Simulation summary

compound & space group & case & functional & remark & result \\
\hline
cubic yttria & - & yttrium-site antimony, charge -2, on the Y site with 6 O at 2.25 to 2.33 Å & r²SCAN & such values missed their lab check & initial-state O 1s ΔBE referenced to the defect-free host (1 atom, distance to defect center 2.1 Å, algebraic minimum over 2 nonequivalent sites at that distance) -0.07 eV; O 1s BE(defective) − BE(pristine), initial state only, single atom, higher-valued of 2 kinds of site at 2.1 Å from the defect centre 0.01 eV; O 1s initial-state CLS (binding-energy scale, perfect-crystal reference) of one atom at a distance of 2.5 Å from the defect centre -0.97 eV; O 1s initial-state CLS (binding-energy scale, perfect-crystal reference) of one atom at a distance of 2.8 Å from the defect centre -0.80 eV; O 1s initial-state CLS (binding-energy scale, perfect-crystal reference) of one atom at a distance of 3.1 Å from the defect centre -1.00 eV; O 1s initial-state CLS (binding-energy scale, perfect-crystal reference) of one atom at a distance of 3.4 Å from the defect centre -1.26 eV \\
dissociative electron attachment to gas-phase Co(CO)(NO)(OH$_2$) forming NO⁻ and Co(CO)(OH$_2$) & - & - & PBE0-D3(BJ)//ωB97X-D3(BJ) & not checked against measurements & 0 K thermochemical threshold energy 1.63 eV \\
TiRh3 & Pm-3m & r2SCAN structure & r²SCAN & - & Fermi velocity averaged over the Fermi surface 5.56 ×10⁵ m/s \\
cubic rocksalt (B1) GaN with magnesium and hafnium substituting 12.5% and 12.5% of the cations, respectively & - & stress-free, one quasi-random Ga36Mg6Hf6N48 cell & HSE06 on r2SCAN+rVV10 geometries & not checked against measurements & valence-band maximum relative to that of the wurtzite phase, aligned at the anions -0.08 eV; conduction band minimum relative to that of the wurtzite phase, anion-aligned -0.20 eV \\
reaction AlH(CH3)2* → Al(CH3)2* + H* on Al-terminated θ-CuAl2(001) precovered with 2.2 acac per nm² & - & 1.83 nm² cell, acac: acetylacetonate & rev-vdW-DF2 & this method puts whole depositions too far uphill; the surface itself rearranges; the layer rearranges into a lower form than its reference; the layer has a lower arrangement that the search missed & ΔE$_{rxn}$ (species adsorbed separately) 0.05 eV \\
sinoite (disilicon dinitride oxide) & - & defect pair of an oxygen-on-nitrogen antisite and interstitial hydrogen, charge +1, spin 1/2, about C1 symmetry, nucleus: O with 2 Si at 1.62 to 1.63 Å, 2.81 Å from the atom with the most spin & HSE & this charge is never the stable one & ¹⁷O HFC principal value A$_{ii}$ (lowest in magnitude) 0.67 MHz; ¹⁷O HFC principal value A$_{ii}$ (second largest in magnitude) 0.84 MHz; largest-magnitude principal value of the ¹⁷O hyperfine tensor -2.43 MHz; core contribution to the ¹⁷O Fermi contact term 0.61 MHz \\
HCl adsorbed on α-cristobalite SiO2(101) with 4.9 NH2 per nm² & - & coverage 0.61 per nm², intact & r2SCAN+rVV10 & the surface is metastable, as it has a lower form; at best metastable, as a reacted form is lower in r2SCAN+rVV10 & energy cost of deforming the surface to its adsorbed geometry 0.04 eV; deformation energy of the adsorbate 0.01 eV; interaction energy between the deformed adsorbate and the deformed surface -0.50 eV; E$_c$^nl contribution to E$_{ads}$ -0.13 eV; ΔZPVE upon adsorption 0.05 eV; highest adsorbate harmonic frequency 2576 1/cm \\
Nb(CH$_3$)$_3$Cl(a) → Nb(CH$_3$)$_2$Cl(a) + CH$_3$(a) at the Si-terminated NbSi$_2$(10$\bar{1}$2) surface & - & - & rev-vdW-DF2 & this method puts whole depositions too far uphill; the surface itself rearranges & ΔE$_{rxn}$ (species adsorbed separately) -1.30 eV \\
Si(NH$_2$)$_3$-N(SiH$_3$)$_2$ + NH$_4$⁺/HF$_2$⁻ reaction in water (Si–N cleavage, silicon nitride cluster model) & - & 3 further explicit waters, etchant at 1 mol/L, its parts already together, associative path & r2SCAN-D4/SMD//B3LYP-D4 & this method missed its lab check; the change with temperature is unreliable; probably overstates the barrier, as another protonated group would leave first; a lower path may exist; ωB97M-V's Si-N barriers are far below those from measured etch rates & log10 of the Eyring rate constant per bond (s⁻¹) at 80 °C and 1 M preassociated etchant -1.1 \\
the gas-phase reaction Al(CH3CH(CH2)CH3)Br2 → AlHBr2 + CH3C(CH2)CH3 & - & - & r2SCAN-D4//PBE0-D3(BJ) & the same calculation in ωB97M-V missed its lab check on main-group barriers; the saddle lies below the separated products & ΔH‡(298 K), single step 97.5 kJ/mol \\
(2×1) Si(001) with H termination everywhere else & - & band of the symmetric Si-H stretch of SiH3 bonded to Si (one mode per cell) at the reacting site after the step Si2H6(g) → SiH3* + SiH3* (at the two atoms of one dimer (bare Si and bare Ge)), 2.4 nm² cell & r2SCAN+rVV10 & the product may have lower forms & harmonic frequency ω 2191 1/cm; anharmonic frequency (Morse estimate) 2114 1/cm; harmonic vibrational frequency upon H-to-D isotopic substitution 1559 1/cm \\
suspended 4-cation-layer-thick TiO$_2$ membrane cut parallel to the (101) plane of anatase (I41/amd) & - & 2×1 cell, with 4 H2O taken up on each face per 39 Å² cell & one-shot HSE06 on r2SCAN+rVV10 orbitals and geometries & not checked against measurements; some molecules are loosely bound and turn easily; sensitive to the arrangement of H; the k-mesh can miss a band edge & ionization energy averaged over both surfaces 8.31 eV \\